DFT results

At the hybrid DFT (HSE06) level, Pt4GeSi (P4/mmm) shows an elastic constant C33 of 265.5 GPa, an elastic constant C44 of 60.79 GPa, a Poisson's ratio (Hill average) of 0.347, a longitudinal speed of sound in a polycrystal of 4.492 km/s, a transverse speed of sound in a polycrystal of 2.172 km/s and an elastic Debye temperature of 288.8 K.
According to hybrid DFT (HSE06), trigonal Co2AlGa2 (P-3m1) has an elastic constant C33 of 339.2 GPa, an elastic constant C44 of 59.09 GPa, a Poisson's ratio (Hill average) of 0.296, a longitudinal speed of sound in a polycrystal of 5.982 km/s, a transverse speed of sound in a polycrystal of 3.220 km/s and an elastic Debye temperature of 452.8 K.
According to DFT (PBEsol), tetragonal AgCuIn4 (P4/mmm) has an elastic constant C33 of 91.38 GPa, an elastic constant C44 of 28.60 GPa, a Poisson's ratio (Hill average) of 0.328, a longitudinal speed of sound in a polycrystal of 3.495 km/s, a transverse speed of sound in a polycrystal of 1.770 km/s and an elastic Debye temperature of 210.9 K.
At the rVV10 level, trigonal ReMoSSe3 (P3m1) shows an elastic constant C33 of 59.13 GPa, an elastic constant C44 of 15.60 GPa and a Poisson's ratio (Hill average) of 0.254.
According to DFT (PBEsol), BaRaPd2O6 (P3m1) has an elastic constant C33 of 190.7 GPa, an elastic constant C44 of 13.00 GPa, a Poisson's ratio (Hill average) of 0.317, a longitudinal speed of sound in a polycrystal of 3.805 km/s, a transverse speed of sound in a polycrystal of 1.969 km/s and an elastic Debye temperature of 265.0 K.
According to DFT (PBEsol), rhombohedral W3Fe (R-3m) has an elastic constant C33 of 485.4 GPa, an elastic constant C44 of 106.1 GPa, a largest spin moment on one atom of 1.898 μB, a Poisson's ratio (Hill average) of 0.317, a longitudinal speed of sound in a polycrystal of 5.077 km/s and a transverse speed of sound in a polycrystal of 2.626 km/s.
At the DFT (PBEsol) level, rhombohedral Al5P4Sb (R3m) shows an elastic constant C33 of 151.6 GPa, an elastic constant C44 of 34.20 GPa, a Poisson's ratio (Hill average) of 0.288, a Vickers hardness (empirical estimate) of 5.675 GPa, a longitudinal speed of sound in a polycrystal of 6.635 km/s and a transverse speed of sound in a polycrystal of 3.618 km/s.
According to DFT (PBEsol), tetragonal CaTiNbIr2 (I-4m2) has an elastic constant C33 of 223.5 GPa, an elastic constant C44 of 42.46 GPa, a Drude plasma energy (mean over directions) of 3.248 eV, a Drude plasma energy (in the basal plane) of 3.220 eV, a Drude plasma energy (along c) of 3.303 eV and a resistivity times mean free path, ρλ (mean over directions) of 17.52 10⁻¹⁶ Ω m².
According to DFT (PBEsol), trigonal Ga3BN2P2 (P3m1) has an elastic constant C33 of 329.5 GPa, an elastic constant C44 of 59.86 GPa, a Poisson's ratio (Hill average) of 0.265, a Vickers hardness (empirical estimate) of 11.37 GPa, a longitudinal speed of sound in a polycrystal of 7.040 km/s and a transverse speed of sound in a polycrystal of 3.979 km/s.
According to DFT (PBEsol), tetragonal MoRh6Sn (P4/mmm) has an elastic constant C33 of 426.2 GPa, an elastic constant C44 of 182.6 GPa, a Poisson's ratio (Hill average) of 0.273, a longitudinal speed of sound in a polycrystal of 6.121 km/s, a transverse speed of sound in a polycrystal of 3.423 km/s and an elastic Debye temperature of 467.2 K.
At the rev-vdW-DF2 level, Ga2TeSe (R3m) shows an elastic constant C33 of 31.05 GPa, an elastic constant C44 of 8.65 GPa and a Poisson's ratio (Hill average) of 0.254.
At the DFT (PBEsol) level, ZnHfN2 (I-42d) shows an elastic constant C33 of 221.3 GPa, an elastic constant C44 of 68.56 GPa, a Poisson's ratio (Hill average) of 0.360, a longitudinal speed of sound in a polycrystal of 5.060 km/s, a transverse speed of sound in a polycrystal of 2.368 km/s and an elastic Debye temperature of 334.6 K.
At the DFT (PBEsol) level, Ba2RuRhSn2 (P-4m2) shows an elastic constant C33 of 37.64 GPa, an elastic constant C44 of 11.86 GPa, a Poisson's ratio (Hill average) of 0.265, a longitudinal speed of sound in a polycrystal of 3.070 km/s, a transverse speed of sound in a polycrystal of 1.736 km/s and an elastic Debye temperature of 189.6 K.
According to DFT (PBEsol), tetragonal SrPdRhGe2 (I-4m2) has an elastic constant C33 of 122.9 GPa, an elastic constant C44 of 56.39 GPa, a Drude plasma energy (mean over directions) of 4.207 eV, a Drude plasma energy (in the basal plane) of 4.198 eV, a Drude plasma energy (along c) of 4.226 eV and a resistivity times mean free path, ρλ (mean over directions) of 13.27 10⁻¹⁶ Ω m².
According to DFT (PBEsol), trigonal KMgRhCl6 (P312) has an elastic constant C33 of 21.06 GPa, an elastic constant C44 of 7.58 GPa, a Poisson's ratio (Hill average) of 0.297, a longitudinal speed of sound in a polycrystal of 3.494 km/s, a transverse speed of sound in a polycrystal of 1.877 km/s and an elastic Debye temperature of 210.2 K.
According to vdW-DF-cx, tetragonal Pb4Bi2O (I4/mmm) has an elastic constant C33 of 97.59 GPa, an elastic constant C44 of 2.11 GPa and a Poisson's ratio (Hill average) of 0.395.
At the DFT (PBEsol) level, trigonal Li2ScO2F (P-3m1) shows an elastic constant C33 of 145.9 GPa, an elastic constant C44 of 42.05 GPa, a Poisson's ratio (Hill average) of 0.244, a longitudinal speed of sound in a polycrystal of 7.492 km/s, a transverse speed of sound in a polycrystal of 4.361 km/s and an elastic Debye temperature of 678.6 K.
At the DFT (PBEsol) level, trigonal SrCaZn2Si2 (P-3m1) shows an elastic constant C33 of 63.80 GPa, an elastic constant C44 of 41.06 GPa, a Drude plasma energy (mean over directions) of 1.920 eV, a Drude plasma energy (in the basal plane) of 2.170 eV, a Drude plasma energy (along c) of 1.284 eV and a resistivity times mean free path, ρλ (mean over directions) of 58.88 10⁻¹⁶ Ω m².
According to DFT (PBEsol), tetragonal NbSe4 (P4/mcc) has an elastic constant C33 of 134.1 GPa, an elastic constant C44 of 26.55 GPa, a Poisson's ratio (Hill average) of 0.225, a longitudinal speed of sound in a polycrystal of 4.141 km/s, a transverse speed of sound in a polycrystal of 2.466 km/s and an elastic Debye temperature of 290.0 K.
According to DFT (PBEsol), BaSbAsO6 (P312) has an elastic constant C33 of 126.2 GPa, an elastic constant C44 of 37.05 GPa, a Poisson's ratio (Hill average) of 0.303, a longitudinal speed of sound in a polycrystal of 5.515 km/s, a transverse speed of sound in a polycrystal of 2.931 km/s and an elastic Debye temperature of 398.7 K.
According to DFT (PBEsol), rhombohedral InAl3Sb2As2 (R3m) has an elastic constant C33 of 111.7 GPa, an elastic constant C44 of 26.29 GPa, a Poisson's ratio (Hill average) of 0.278, a Vickers hardness (empirical estimate) of 4.526 GPa, a longitudinal speed of sound in a polycrystal of 4.658 km/s and a transverse speed of sound in a polycrystal of 2.585 km/s.
According to DFT (PBEsol), trigonal ZrTi3C2S2 (P3m1) has an elastic constant C33 of 367.3 GPa, an elastic constant C44 of 170.2 GPa, a Poisson's ratio (Hill average) of 0.205, a longitudinal speed of sound in a polycrystal of 8.479 km/s, a transverse speed of sound in a polycrystal of 5.164 km/s and an elastic Debye temperature of 725.4 K.
At the DFT (PBEsol) level, hexagonal Ta2RuAl3 (P63/mmc) shows an elastic constant C33 of 317.9 GPa, an elastic constant C44 of 118.8 GPa, a Poisson's ratio (Hill average) of 0.270, a longitudinal speed of sound in a polycrystal of 5.756 km/s, a transverse speed of sound in a polycrystal of 3.234 km/s and an elastic Debye temperature of 433.4 K.
According to DFT (PBEsol), PbZnHg2S4 (I-42m) has an elastic constant C33 of 55.60 GPa, an elastic constant C44 of 11.83 GPa, a highest zone-centre vibration of the computed cell of 296.3 cm⁻¹, an energy of mixing from PbHg3S4 and PbZn3S4 in the I-42m structure of -10.05 meV/atom, a Poisson's ratio (Hill average) of 0.432 and a longitudinal speed of sound in a polycrystal of 3.187 km/s.